DFT results

Y$_{4}$RuIr [C2/c]
functional: DFT-r2SCAN
interband ε2 (3 eV): 16
interband ε2 (5 eV): 6.7

Ti$_{3}$Mn [P4/mmm]
functional: DFT-r2SCAN
resistivity times mean free path along worst axis: 21.9 ×10⁻¹⁶ Ω m²